DFT results

- Ba4B11O20F (space group Cmc21): r2SCAN rate of change of the band gap with pressure 68.5 meV/GPa, theoretical V(dE_g/dV) -4.22 eV, theoretical direct band gap deformation potential ∂Eg,dir/∂ln V -4.30 eV, bulk modulus B 61.6 GPa
- Sr2Ca2Bi2S (space group I4/mmm): r²SCAN+rVV10 rate of change of the band gap with pressure -32.7 meV/GPa, theoretical V(dE_g/dV) 1.28 eV, theoretical direct band gap deformation potential ∂Eg,dir/∂ln V -3.64 eV, bulk modulus B 39.2 GPa
- BaZnMoF7 (space group P21/c): r²SCAN+U rate of change of the band gap with pressure 51.6 meV/GPa, theoretical V(dE_g/dV) -3.03 eV, theoretical direct band gap deformation potential ∂Eg,dir/∂ln V -3.22 eV, d(log moment)/d(log volume) 0.02, bulk modulus B 58.6 GPa
- La2GeB2O8 (space group Pbcn): r2SCAN rate of change of the band gap with pressure 22.1 meV/GPa, theoretical V(dE_g/dV) -2.87 eV, theoretical direct band gap deformation potential ∂Eg,dir/∂ln V -2.98 eV, bulk modulus B 130 GPa
- RhSbS (space group P213): r2SCAN rate of change of the band gap with pressure 8.1 meV/GPa, theoretical V(dE_g/dV) -1.06 eV, theoretical direct band gap deformation potential ∂Eg,dir/∂ln V -0.75 eV, bulk modulus B 131 GPa
- Cs2Th(AsO4)2 (space group I41/amd): r2SCAN rate of change of the band gap with pressure 35.6 meV/GPa, theoretical V(dE_g/dV) -2.47 eV, bulk modulus B 69.6 GPa
- Ba3Ca3As4P2 (space group P-62m): r²SCAN+rVV10 rate of change of the band gap with pressure -2.5 meV/GPa, theoretical V(dE_g/dV) 0.11 eV, theoretical direct band gap deformation potential ∂Eg,dir/∂ln V 1.84 eV, bulk modulus B 44.6 GPa
- CeBr2Cl2 (space group P2/c): r²SCAN+rVV10 rate of change of the band gap with pressure -35.4 meV/GPa, theoretical V(dE_g/dV) 0.35 eV, theoretical direct band gap deformation potential ∂Eg,dir/∂ln V 0.35 eV, bulk modulus B 10.0 GPa
- AgPd2S3 (space group P-3m1): r2SCAN rate of change of the band gap with pressure -20.9 meV/GPa, theoretical V(dE_g/dV) 1.37 eV, theoretical direct band gap deformation potential ∂Eg,dir/∂ln V 2.05 eV, bulk modulus B 65.8 GPa
- Ba2Sr5B4S13 (space group C2/c): r2SCAN rate of change of the band gap with pressure -54.9 meV/GPa, theoretical V(dE_g/dV) 2.09 eV, theoretical direct band gap deformation potential ∂Eg,dir/∂ln V 1.97 eV, bulk modulus B 38.1 GPa
- HgC12N6H8Br2 (space group P-1): r²SCAN+rVV10 rate of change of the band gap with pressure -121 meV/GPa, theoretical V(dE_g/dV) 1.52 eV, theoretical direct band gap deformation potential ∂Eg,dir/∂ln V 1.50 eV, bulk modulus B 12.6 GPa
- NH4CH2O2N (space group Ibam): r²SCAN+rVV10 rate of change of the band gap with pressure 165 meV/GPa, theoretical V(dE_g/dV) -4.11 eV, theoretical direct band gap deformation potential ∂Eg,dir/∂ln V -3.91 eV, bulk modulus B 24.9 GPa
- SiP2O7 (silicon diphosphate) (space group P21/c): r2SCAN rate of change of the band gap with pressure 64.4 meV/GPa, theoretical V(dE_g/dV) -11.9 eV, theoretical direct band gap deformation potential ∂Eg,dir/∂ln V -11.9 eV, bulk modulus B 185 GPa
- tungsten bronze sodium barium niobate (space group P4bm): r2SCAN rate of change of the band gap with pressure -3.8 meV/GPa, theoretical V(dE_g/dV) 0.50 eV, bulk modulus B 132 GPa
- MgPtF6 (space group R-3): r2SCAN rate of change of the band gap with pressure 52.6 meV/GPa, theoretical V(dE_g/dV) -1.75 eV, theoretical direct band gap deformation potential ∂Eg,dir/∂ln V -1.75 eV, bulk modulus B 33.3 GPa
- NASICON-type sodium dizirconium tris(phosphate): r2SCAN rate of change of the band gap with pressure 13.9 meV/GPa, theoretical V(dE_g/dV) -1.25 eV, theoretical direct band gap deformation potential ∂Eg,dir/∂ln V -1.18 eV, bulk modulus B 89.9 GPa
- TiAuGa (space group F-43m): r2SCAN rate of change of the band gap with pressure 8.2 meV/GPa, theoretical V(dE_g/dV) -1.08 eV, theoretical direct band gap deformation potential ∂Eg,dir/∂ln V -1.47 eV, bulk modulus B 132 GPa
- vivianite-type Ni3(PO4)2·8H2O: r²SCAN+U+rVV10 rate of change of the band gap with pressure 13.1 meV/GPa, theoretical V(dE_g/dV) -0.70 eV, theoretical direct band gap deformation potential ∂Eg,dir/∂ln V -0.70 eV, d(log moment)/d(log volume) -0.01, bulk modulus B 53.4 GPa
- CsHS2O7 (space group P-1): r2SCAN rate of change of the band gap with pressure 119 meV/GPa, theoretical V(dE_g/dV) -1.37 eV, theoretical direct band gap deformation potential ∂Eg,dir/∂ln V -1.37 eV, bulk modulus B 11.5 GPa
- Na3POS3 (sodium trithiophosphate) (space group Cmc21): r2SCAN rate of change of the band gap with pressure 80.2 meV/GPa, theoretical V(dE_g/dV) -2.40 eV, theoretical direct band gap deformation potential ∂Eg,dir/∂ln V -2.40 eV, bulk modulus B 30.0 GPa
- AgF2 (space group Cmce): r²SCAN+rVV10 rate of change of the band gap with pressure -11.0 meV/GPa, theoretical V(dE_g/dV) 0.65 eV, theoretical direct band gap deformation potential ∂Eg,dir/∂ln V -0.03 eV, d(log moment)/d(log volume) -0.29, bulk modulus B 59.7 GPa
- KSmP2S6 (space group P21): r2SCAN (remark: 4f levels left out) rate of change of the band gap with pressure -77.3 meV/GPa, theoretical V(dE_g/dV) 1.53 eV, theoretical direct band gap deformation potential ∂Eg,dir/∂ln V 0.68 eV, bulk modulus B 19.8 GPa
- KZnSb (space group P63/mmc): r²SCAN+rVV10 rate of change of the band gap with pressure 131 meV/GPa, theoretical V(dE_g/dV) -3.36 eV, theoretical direct band gap deformation potential ∂Eg,dir/∂ln V -3.36 eV, bulk modulus B 25.6 GPa
- Mg2NiO3 (space group C2/m): r²SCAN+U rate of change of the band gap with pressure 8.4 meV/GPa, theoretical V(dE_g/dV) -1.53 eV, theoretical direct band gap deformation potential ∂Eg,dir/∂ln V -1.47 eV, d(log moment)/d(log volume) 0.00, bulk modulus B 181 GPa